Computed values

Compound; Space group; Theory; Remark; Average sound velocity vm [km/s]; Highest acoustic velocity v_max over all propagation directions [km/s]; Minimum acoustic velocity v_min over all propagation directions [km/s]; Polycrystalline acoustic impedance [MRayl]; Amorphous limit of the lattice thermal conductivity at room temperature from the Cahill model [W m-1 K-1]
Ba16LaMn7O32; C2/m, no. 12; r2SCAN+U; -; 3.14; 5.59; 2.50; 32.3; 0.88
Sc3Rh3SiP2; P-62m; DFT (r2SCAN); metallic, and in good metals electrons carry most of the heat; 3.94; 6.80; 2.98; 42.7; 1.05
La3AlO6; Cmc21, no. 36; DFT (r2SCAN); -; 3.26; 6.37; 2.46; 33.1; 0.91
Cu8MnAl7O16; C2/m; DFT (r2SCAN); -; 4.24; 10.52; 2.73; 38.9; 1.40